Calculated properties

SevenNet-l3i5 (machine-learned potential) gives KGe3P3 [Pmc21] a volume of 26 Å³/atom.

r2SCAN+D3(BJ)-ATM predicts that LaYAl2O6 [P4/mmm] has a formation energy of -3.6 eV/atom.

HSE06@PBE gives AlIn2Ga3N6 [Cm] (+1.5% uniaxial strain along [100]) a theoretical smallest direct gap of 1.993 eV.

PBE predicts that MoSi$_4$C$_5$ [P3m1] ([11$\bar{2}$0] axis strained by +2.4%, remaining dimensions unchanged) has a theoretical band gap of 0.0 eV.

PBE gives CaMgTi$_2$P$_4$ [P4/mmm] a lattice constant a of 5.255 Å, a lattice constant c of 5.219 Å, a density of 3.272 g/cm³ and a mean distance to the nearest neighbour of 2.610 Å.

MACE-MPA-0 (machine-learned potential) predicts that CuFe2Co2Ni7 [P-4m2] has an elastic constant C44 of 131.5 GPa, a Poisson's ratio (Hill average) of 0.287, a longitudinal speed of sound in a polycrystal of 6.085 km/s, a transverse speed of sound in a polycrystal of 3.327 km/s and an elastic Debye temperature of 493.7 K.

PW91 gives ferroelectric LiNbO$_3$ (uniaxially strained by +1% along [1$\bar{1}$00]) a theoretical smallest direct gap of 3.482 eV. In the lab, unstrained LiNbO3 (R3c) shows a smallest direct gap of 4.0 eV (single crystal, 298 K, direct transition).

PBE+D3(BJ) gives W$_3$MoSe$_2$Te$_6$ [Pm] (biaxially strained by +1% in the (001) plane) a longest distance from Te to its first shell of neighbours of 2.834 Å and a strain normal to the (001) plane of -1.389 %.

LDA gives ordered PtGe$_{0.25}$Si$_{0.75}$ [Pm] (biaxially strained by -1.2% in the (100) plane) a density of states within about 0.2 eV of the Fermi level of 0.240 states/eV per atom, an energy relative to the unstrained cell of 3.785 meV/atom and a mean in-plane stress, positive in tension of -3.216 GPa.

HSE06 gives Co$_3$Al$_2$GeO$_8$ [Imm2] ([100] axis strained by -2.25%, remaining dimensions unchanged) a net magnetic moment of 0.2 μB/atom.

rev-vdW-DF2 predicts that WMoSe3Te [P3m1] has a volume of 22 Å³/atom.

HSE06 predicts that ScBi$_2$AlO$_6$ [R3] (biaxially strained by +2% in the (0001) plane) has a theoretical smallest direct gap of 4.304 eV.

PBE predicts that ZrWO$_2$ [P$\bar{6}$] has a volume of 12 Å³/atom.

PBE predicts that Ga2PAs [P-4m2] (on the lattice of In2PAs) (remark: without LO-TO splitting) has a highest zone-center phonon frequency of 246 cm-1.

PET-MAD-S 1.6 (machine-learned potential) predicts that Cu2ZnTiSe4 [I-42m] has a volume of 22 Å³/atom.

r2SCAN gives InGa2AlO6 [R3] (-3% uniaxial strain along [0001]) a hole mass (harmonic mean over directions) of 1.764 m_e.

PBEsol predicts that fcc Ag has an elastic constant C44 of 52.67 GPa, a Poisson's ratio (Hill average) of 0.368, a longitudinal speed of sound in a polycrystal of 3.921 km/s, a transverse speed of sound in a polycrystal of 1.792 km/s and an elastic Debye temperature of 235.3 K. Measurements on it find a C44 of 46.1 GPa (A1, single crystal, 298 K, adiabatic), a Poisson's ratio of 0.367 (fcc), a longitudinal speed of sound of 3704 m/s (isotropic, derived from tabulated elastic moduli), a transverse speed of sound of 1660 m/s and a Debye temperature of 225 K (fcc).

PBE predicts that ScLaCrGa$_6$ [F$\bar{4}$3m] (at the lattice parameters of SmLaCrGa$_6$) has a net magnetic moment of 0.2 μB/atom.

MACE-MPA-0 (machine-learned potential) gives Ge2STe [Pm] (-1% biaxial strain in the (001) plane) a volume of 25 Å³/atom.

PET-OMAD-S (machine-learned potential) gives cubic ScN a shear modulus (Hill average) of 164.0 GPa, a Young's modulus (Hill average) of 383.8 GPa, an elastic constant C11 of 408.9 GPa, an elastic constant C12 of 86.37 GPa, an elastic constant C44 of 165.8 GPa and a Poisson's ratio (Hill average) of 0.170.

PBE0@PBE predicts that In4Ga3AlN8 [P-4] has a theoretical smallest direct gap of 2.019 eV.

r2SCAN+D3(BJ) predicts that B$_4$N$_3$P [P$\bar{6}$m2] (remark: doubtful: the gap is so narrow that the bands may be inverted) has a hole mass (harmonic mean over directions) of 0.041 m_e.

HSE06@PBE gives ordered Mg$_{0.5}$Zn$_{0.5}$O [P$\bar{3}$m1] a theoretical band gap of 3.8 eV. Measurements on Mg0.5Zn0.5O (alloy) find a band gap of 4.5 eV (film, metastable solid solution).

RPBE predicts that SnZn$_2$O$_3$ [Cm] (remark: doubtful) has a hole mass (harmonic mean over directions) of 3.441 m_e.

PBE gives Co4Al3Fe [Im-3m] a lattice constant a of 5.709 Å, a density of 6.649 g/cm³ and a mean distance to the nearest neighbour of 2.472 Å.

PBEsol gives Y3Cu2 [P63/m] (+3% biaxial strain in the (11-20) plane) a density of states within about 0.2 eV of the Fermi level of 1.115 states/eV per atom, an energy relative to the unstrained cell of 7.546 meV/atom and a mean in-plane stress, positive in tension of 1.899 GPa.

PBEsol gives CuInIr$_4$O$_8$ [F$\bar{4}$3m] a density of states within about 0.4 eV of the Fermi level of 0.317 states/eV per atom.

revPBE predicts that Lu2YAlO6 [I4/m] has a theoretical band gap of 3.1 eV.

PBEsol predicts that Pb$_2$ZrTiO$_6$ [P4/mmm] (5 GPa) has a theoretical band gap of 1.6 eV.

PET-MAD-S 1.6+D3(BJ) (machine-learned potential) gives Ca$_3$NCl$_3$ [Pm$\bar{3}$m] a volume of 22 Å³/atom.

PBEsol predicts that RuCoAl$_2$ [P4/mmm] has an elastic Debye temperature of 578.6 K.

PBEsol predicts that SnPbSi [Cm] (remark: doubtful: it includes the strain energy of another functional's geometry) has a formation energy of 0.3 eV/atom.